Simulation summary

InSc2Zr (P4/mmm) (+1% (001) biaxial strain) was studied in DFT-r2SCAN, where its mean density of states in a window of roughly ±0.2 eV centred on EF equals 0.865 states/eV per atom, its average Fermi velocity equals 3.315 10⁵ m/s, its energy difference ΔE with respect to the unstrained lattice equals 0.905 meV per atom and its avg. in-plane stress (+ = tension) equals 0.648 GPa.

CaGa2PdSn (I4mm) (at the lattice parameters of CaPdGa2Ge) was studied in DFT (LDA), where its mean density of states in a window of roughly ±0.2 eV centred on EF equals 0.323 states/eV per atom.

CCuNb2S2 (P3m1) (external pressure of 5 GPa) was studied in MN15-L, where its mean density of states in a window of roughly ±0.2 eV centred on EF equals 0.244 states/eV per atom.

LuSi2 (I41/amd) was studied in DFT (LDA), where its mean density of states in a window of roughly ±0.2 eV centred on EF equals 0.351 states/eV per atom.

LuY4 (I4/m) (at the lattice parameters of LaY4) was studied in r2SCAN+SOC, where its mean density of states in a window of roughly ±0.2 eV centred on EF equals 1.806 states/eV per atom.

Hf4InRh (P4/mmm) (+1.2% (001) biaxial strain) was studied in r2SCAN+rVV10, where its mean density of states in a window of roughly ±0.2 eV centred on EF equals 0.599 states/eV per atom.

AgCuGa (Cc) was studied in DFT-r2SCAN, where its mean density of states in a window of roughly ±0.2 eV centred on EF equals 0.277 states/eV per atom.

Mo2Al (I4/mcm) was studied in DFT-r2SCAN, where its mean density of states in a window of roughly ±0.2 eV centred on EF equals 0.692 states/eV per atom, its isotropically averaged Drude plasma energy equals 3.866 eV, its ħω_p,ab equals 3.114 eV, its bare c-axis plasma frequency ωp,c equals 5.044 eV, its directionally averaged resistivity–mean free path product equals 12.49 10⁻¹⁶ Ω m² and its basal-plane ρλ equals 17.92 10⁻¹⁶ Ω m².

Ba2Sb (I4/mmm) (-1.5% uniaxial strain along [110]) was studied in DFT-HSE06 (remark: doubtful), where its mean density of states in a window of roughly ±0.2 eV centred on EF equals 0.381 states/eV per atom.

Within MS2, Mg3Pd4Y (P4/mmm) is found to have a mean density of states in a window of roughly ±0.2 eV centred on EF of 0.369 states/eV per atom.

Within DFT-r2SCAN, ordered Zr0.5Ti0.5B2 (P6/mmm) is found to have a mean density of states in a window of roughly ±0.2 eV centred on EF of 0.120 states/eV per atom, an isotropically averaged Drude plasma energy of 4.085 eV, a ħω_p,ab of 4.266 eV, a bare c-axis plasma frequency ωp,c of 3.697 eV, a directionally averaged resistivity–mean free path product of 22.69 10⁻¹⁶ Ω m² and a basal-plane ρλ of 20.28 10⁻¹⁶ Ω m².

Within r2SCAN+D3(BJ)-ATM+SOC, AsAuCa (P-6m2) (+1.5% uniaxial strain parallel to [1-100]) is found to have a mean density of states in a window of roughly ±0.2 eV centred on EF of 0.241 states/eV per atom, an average Fermi velocity of 4.385 10⁵ m/s, an energy difference ΔE with respect to the unstrained lattice of 1.507 meV per atom and a uniaxial tensile stress (negative in compression) of 1.423 GPa.